Relaxed structures from a DFT study of these cases:
- the Ti-O pair (Ti on Rh's site and interstitial O) in Rh (Fm-3m); 108-site supercell
- Ti on Rh's site in Rh (Fm-3m); 108-site supercell
- interstitial O in Rh (Fm-3m); 108-site supercell

They can include metastable forms, forms that only their symmetry keeps from distorting, and reference structures, such as a clean host or a free molecule. Many lattices were held, and may come from another functional. Learned potentials proposed many of the starting structures, and made any amorphous part.

A supercell with Ti in place of Rh and interstitial O (1 O, 107 Rh and 1 Ti atoms), relaxed in r2SCAN:
109
Lattice="0 -11.4155 0 -11.4155 0 0 0 0 -11.4155" pbc="T T T"
Rh -5.709 -9.516 -11.411
Rh -11.412 -3.803 -11.411
O -0.926 -8.587 -10.439
Rh -7.613 -9.515 -9.511
Rh -3.813 -9.52 -9.506
Rh -9.501 -7.609 -9.504
Rh -5.709 -7.615 -9.51
Rh -11.408 -5.699 -9.506
Rh -7.587 -5.683 -9.51
Rh -3.847 -5.666 -9.504
Rh -9.505 -3.798 -9.51
Rh -5.717 -3.796 -9.508
Rh -1.898 -3.803 -9.51
Rh -11.414 -1.9 -9.511
Rh -7.585 -1.928 -9.512
Rh -3.83 -1.926 -9.51
Rh -9.491 -0.022 -9.511
Rh -5.715 -0.007 -9.51
Rh -1.904 -0.012 -9.504
Ti -11.265 -9.663 -9.362
Rh -2.046 -7.467 -9.35
Rh -9.491 -9.515 -7.588
Rh -5.715 -9.516 -7.603
Rh -1.904 -9.522 -7.598
Rh -11.407 -7.609 -7.598
Rh -7.61 -7.608 -7.608
Rh -3.845 -7.607 -7.562
Rh -9.511 -5.706 -7.609
Rh -5.715 -5.703 -7.601
Rh -1.906 -5.668 -7.562
Rh -11.412 -3.798 -7.603
Rh -7.608 -3.805 -7.6
Rh -3.81 -3.798 -7.601
Rh -9.508 -1.909 -7.605
Rh -5.708 -1.905 -7.6
Rh -1.905 -1.903 -7.608
Rh -11.413 -0.022 -7.588
Rh -7.604 -0.005 -7.605
Rh -3.807 -0.001 -7.609
Rh -11.414 -9.515 -5.71
Rh -7.585 -9.514 -5.683
Rh -3.83 -9.516 -5.684
Rh -9.511 -7.608 -5.707
Rh -5.714 -7.604 -5.698
Rh -1.903 -7.61 -5.706
Rh -11.413 -5.683 -5.684
Rh -7.609 -5.71 -5.707
Rh -3.808 -5.705 -5.693
Rh -9.503 -3.805 -5.706
Rh -5.708 -3.804 -5.703
Rh -1.909 -3.798 -5.698
Rh -7.611 -1.902 -5.709
Rh -3.803 -1.904 -5.707
Rh 0.001 -1.928 -5.683
Rh -9.508 -0.005 -5.702
Rh -5.708 -0.01 -5.706
Rh -1.905 -0.002 -5.707
Rh -9.505 -9.516 -3.812
Rh -5.717 -9.518 -3.815
Rh -1.898 -9.516 -3.807
Rh -11.412 -7.615 -3.807
Rh -7.601 -7.604 -3.812
Rh -3.806 -7.611 -3.804
Rh -9.504 -5.703 -3.812
Rh -5.706 -5.705 -3.804
Rh -1.902 -5.707 -3.804
Rh -11.41 -3.796 -3.815
Rh -7.605 -3.804 -3.806
Rh -3.808 -3.807 -3.804
Rh -9.503 -1.905 -3.805
Rh -5.708 -1.908 -3.806
Rh -1.909 -1.912 -3.812
Rh -11.412 -0.007 -3.812
Rh -7.608 -0.01 -3.805
Rh -3.81 -0.009 -3.812
Rh -11.408 -9.52 -1.911
Rh -7.587 -9.516 -1.927
Rh -3.847 -9.521 -1.944
Rh -9.465 -7.607 -1.942
Rh -5.706 -7.611 -1.903
Rh -1.907 -7.606 -1.911
Rh -11.407 -5.666 -1.944
Rh -7.596 -5.705 -1.905
Rh -3.805 -5.708 -1.902
Rh -9.504 -3.798 -1.907
Rh -5.706 -3.807 -1.905
Rh -1.902 -3.807 -1.903
Rh -11.413 -1.926 -1.927
Rh -7.609 -1.904 -1.9
Rh -3.808 -1.917 -1.905
Rh -9.511 -0.001 -1.904
Rh -5.715 -0.009 -1.907
Rh -1.906 -0.048 -1.942
Rh -2.046 -9.676 -0.143
Rh -11.252 -7.467 -0.143
Rh -9.501 -9.522 -0.001
Rh -7.609 -7.61 0
Rh -3.814 -7.606 -0.005
Rh -9.465 -5.668 -0.003
Rh -5.706 -5.707 0.001
Rh -1.907 -5.699 -0.005
Rh -7.601 -3.798 -0.006
Rh -3.806 -3.807 0.001
Rh -9.511 -1.903 -0.002
Rh -5.714 -1.912 -0.006
Rh -1.903 -1.904 0
Rh -11.407 -0.012 -0.001
Rh -7.61 -0.002 -0.002
Rh -3.845 -0.048 -0.003

A supercell with Ti in place of Rh and interstitial O (1 O, 107 Rh and 1 Ti atoms), relaxed in r2SCAN:
109
Lattice="0 -11.4155 0 -11.4155 0 0 0 0 -11.4155" pbc="T T T"
Rh -9.513 -9.514 -11.399
Rh -5.709 -9.513 -11.412
Rh -7.612 -7.61 -11.414
Rh -3.815 -7.602 -11.406
Rh -9.468 -5.668 -11.406
Rh -1.911 -5.698 -11.406
Rh 0 -3.804 -11.412
Rh -9.508 -1.904 -11.414
Rh -1.903 -1.901 -11.414
Rh -7.609 -0.005 -11.414
Rh -3.845 -0.045 -11.406
Rh 0.001 0 -11.399
Rh -2.063 -9.658 -11.26
Rh -11.27 -7.45 -11.26
Rh -9.517 -11.412 -9.512
Ti -11.395 -9.533 -9.484
Rh -7.613 -9.514 -9.508
Rh -3.843 -9.52 -9.468
Rh -9.479 -7.608 -9.469
Rh -5.713 -7.611 -9.506
Rh -1.89 -7.623 -9.511
Rh -11.408 -5.669 -9.468
Rh -7.582 -5.683 -9.506
Rh -3.822 -5.691 -9.511
Rh -9.508 -3.793 -9.506
Rh -5.707 -3.806 -9.508
Rh -1.902 -3.8 -9.506
Rh -7.59 -1.923 -9.508
Rh -3.829 -1.931 -9.506
Rh 0.001 -1.9 -9.508
Rh -5.72 -0.005 -9.506
Rh -1.904 -0.034 -9.469
Rh -11.413 -11.411 -7.617
Rh -9.518 -9.515 -7.617
Rh -5.72 -9.516 -7.602
Rh -1.893 -9.515 -7.615
Rh -11.414 -7.62 -7.615
Rh -7.605 -7.608 -7.602
Rh -3.807 -7.611 -7.607
Rh -9.508 -5.704 -7.598
Rh -5.708 -5.706 -7.605
Rh -1.902 -5.706 -7.607
Rh -11.413 -3.793 -7.602
Rh -7.609 -3.805 -7.604
Rh -3.807 -3.805 -7.605
Rh -9.509 -1.902 -7.609
Rh -5.708 -1.904 -7.604
Rh -1.905 -1.908 -7.602
Rh -7.611 -0.004 -7.609
Rh -3.809 -0.005 -7.598
Rh -11.414 -9.514 -5.714
Rh -7.583 -9.517 -5.698
Rh -3.83 -9.514 -5.694
Rh -9.506 -7.61 -5.714
Rh -5.717 -7.603 -5.718
Rh -1.904 -7.609 -5.712
Rh -11.414 -5.683 -5.694
Rh -7.612 -5.707 -5.71
Rh -3.808 -5.705 -5.721
Rh -9.505 -3.804 -5.709
Rh -5.709 -3.804 -5.707
Rh -1.91 -3.796 -5.718
Rh -11.412 -1.93 -5.698
Rh -7.611 -1.902 -5.712
Rh -3.806 -1.901 -5.71
Rh -9.506 -0.007 -5.72
Rh -5.709 -0.008 -5.709
Rh -1.902 -0.006 -5.714
Rh -9.469 -9.521 -3.851
Rh -11.407 -0.044 -3.851
Rh -5.712 -9.515 -3.81
Rh -1.906 -9.521 -3.82
Rh -11.408 -7.607 -3.82
Rh -7.607 -7.606 -3.811
Rh -3.847 -7.598 -3.847
Rh -9.508 -5.708 -3.807
Rh -5.719 -5.7 -3.811
Rh -1.915 -5.666 -3.847
Rh -11.414 -3.801 -3.81
Rh -7.608 -3.804 -3.808
Rh -3.813 -3.794 -3.811
Rh -9.502 -1.913 -3.81
Rh -5.708 -1.905 -3.808
Rh -1.907 -1.906 -3.811
Rh -7.6 -0.011 -3.81
Rh -3.805 -0.005 -3.807
Rh -11.258 -9.671 -2.055
Rh -2.055 -7.458 -2.054
Rh -7.592 -9.514 -1.921
Rh -3.832 -9.519 -1.928
Rh -9.501 -7.605 -1.907
Rh -5.708 -7.607 -1.901
Rh -11.41 -5.681 -1.928
Rh -7.608 -5.705 -1.901
Rh -3.848 -5.665 -1.909
Rh -9.504 -3.803 -1.902
Rh -5.717 -3.796 -1.907
Rh -1.906 -3.805 -1.901
Rh -7.603 -1.91 -1.902
Rh -3.808 -1.905 -1.901
Rh 0.001 -1.921 -1.921
Rh -9.469 -0.044 -1.905
Rh -5.71 -0.009 -1.902
Rh -1.908 -0.012 -1.907
O -0.946 -8.567 -0.953
Rh -5.712 -5.704 -0.002
Rh -7.603 -3.797 -0.001
Rh -3.809 -3.801 -0.002
Rh -5.716 -1.91 -0.001

A supercell with Ti in place of Rh and interstitial O (1 O, 107 Rh and 1 Ti atoms), relaxed in r2SCAN:
109
Lattice="0 -11.4155 0 -11.4155 0 0 0 0 -11.4155" pbc="T T T"
Rh -11.404 -11.403 -11.413
Rh -9.518 -9.511 -11.413
Rh -1.89 -9.501 -11.413
Rh -11.413 -7.615 -11.413
O -2.842 -0.94 -10.489
Rh -9.521 -11.405 -9.512
Rh -5.719 -11.405 -9.507
Ti -11.384 -9.482 -9.524
Rh -7.622 -9.506 -9.511
Rh -3.802 -9.503 -9.504
Rh -9.52 -7.617 -9.51
Rh -5.715 -7.608 -9.513
Rh -1.893 -7.618 -9.512
Rh -11.409 -5.72 -9.511
Rh -7.61 -5.707 -9.51
Rh -3.823 -5.691 -9.512
Rh -9.51 -3.812 -9.513
Rh -5.749 -3.846 -9.507
Rh -1.892 -3.817 -9.507
Rh -11.406 -1.9 -9.504
Rh -7.593 -1.92 -9.512
Rh -3.946 -2.044 -9.368
Rh -1.75 -11.263 -9.335
Rh -11.366 -11.402 -7.566
Rh -3.816 -11.406 -7.587
Rh -9.513 -9.509 -7.612
Rh -5.71 -9.51 -7.611
Rh -1.889 -9.463 -7.566
Rh -11.411 -7.611 -7.612
Rh -7.615 -7.611 -7.606
Rh -3.803 -7.607 -7.605
Rh -9.514 -5.712 -7.606
Rh -5.712 -5.718 -7.603
Rh -1.902 -5.714 -7.607
Rh -11.413 -3.807 -7.611
Rh -7.62 -3.81 -7.603
Rh -3.811 -3.842 -7.569
Rh -9.509 -1.9 -7.605
Rh -5.745 -1.909 -7.569
Rh -1.893 -1.914 -7.587
Rh -7.616 0.001 -7.607
Rh -9.499 -11.411 -5.697
Rh -11.409 -9.507 -5.7
Rh -7.595 -9.508 -5.691
Rh -3.822 -9.507 -5.689
Rh -9.512 -7.61 -5.709
Rh -5.711 -7.604 -5.709
Rh -1.899 -7.597 -5.697
Rh -11.411 -5.692 -5.691
Rh -7.614 -5.711 -5.711
Rh -3.805 -5.716 -5.703
Rh -9.506 -3.808 -5.709
Rh -5.713 -3.81 -5.697
Rh -1.905 -3.812 -5.704
Rh -11.409 -1.92 -5.689
Rh -7.618 -1.903 -5.703
Rh -3.805 -1.902 -5.707
Rh -5.715 -0.002 -5.704
Rh -1.902 0.001 -5.707
Rh -11.409 -11.413 -3.809
Rh -9.513 -9.509 -3.805
Rh -5.717 -9.504 -3.82
Rh -1.9 -9.506 -3.809
Rh -11.411 -7.61 -3.805
Rh -7.613 -7.602 -3.809
Rh -3.808 -7.594 -3.815
Rh -9.505 -5.71 -3.809
Rh -5.712 -5.706 -3.807
Rh -1.904 -5.717 -3.812
Rh -11.407 -3.815 -3.82
Rh -7.609 -3.809 -3.807
Rh -3.808 -3.81 -3.808
Rh -9.497 -1.906 -3.815
Rh -5.713 -1.905 -3.808
Rh -1.904 -1.902 -3.807
Rh -7.619 -0.002 -3.812
Rh -3.804 -0.001 -3.807
Rh -3.833 -9.468 -1.964
Rh -11.371 -1.93 -1.964
Rh -5.751 -11.41 -1.947
Rh -1.895 -11.408 -1.914
Rh -11.414 -9.512 -1.898
Rh -7.603 -9.506 -1.928
Rh -9.513 -7.61 -1.904
Rh -5.714 -7.593 -1.909
Rh -1.903 -7.608 -1.905
Rh -11.409 -5.7 -1.928
Rh -7.613 -5.711 -1.903
Rh -3.803 -5.712 -1.904
Rh -9.496 -3.811 -1.909
Rh -5.709 -3.806 -1.905
Rh -1.897 -3.848 -1.947
Rh -7.615 -1.9 -1.904
Rh -3.81 -1.907 -1.914
Rh -9.511 0 -1.905
Rh -3.958 -11.253 -0.16
Rh -1.74 -2.055 -0.16
Rh -5.755 -9.467 -0.005
Rh -7.622 -7.602 -0.004
Rh -3.805 -7.611 0
Rh -9.504 -5.72 -0.004
Rh -5.712 -5.71 -0.004
Rh -1.902 -5.712 0
Rh -11.37 -3.852 -0.005
Rh -7.613 -3.809 -0.004
Rh -3.811 -3.815 -0.008
Rh -9.513 -1.903 0
Rh -5.718 -1.908 -0.008
Rh -7.614 0 0
